| Formula | Space group | System | Method | Remark | Result |
|---|---|---|---|---|---|
| Na2Li2MgZnTe4 | Cm | - | DFT-LDA | doubtful: it includes the strain energy of another functional's geometry | formation energy from the elements -0.8 eV per atom |
| Ag2Cu5(100) surface | I4/mmm | 4.1 Å thick film | DFT (PBEsol) | - | E_vac − EF 4.4 eV |
| HfMgSc(100) surface | P4/nmm | 7.9 Å thick film | r2SCAN meta-GGA | - | E_vac − EF 3.3 eV |
| Sc8Ta | I4/mmm | - | r2SCAN+SOC | - | volume per atom 24 Å^3/atom |
| GaN8Sc7 | C2/m | neutral Ga antisite on the Sc site (Ga_Sc) (site 3 of 4), 32-atom cell, μi = μi(pure element) | r2SCAN meta-GGA | - | formation enthalpy 4.5 eV |
| Ba2Bi2SY2(100) surface | I4/mmm | 5.2 Å thick film | r2SCAN meta-GGA | - | E_vac − EF 2.4 eV |
| Nb2FePd | P4/mmm | Ni substituting for Fe, 12.5% Ni | HSE06 hybrid DFT | - | N(E) within ~0.4 eV of EF 0.650 states/eV per atom |
| BiSnTe3 | P-31m | - | r2SCAN+rVV10 | - | formation energy from the elements -0.2 eV per atom |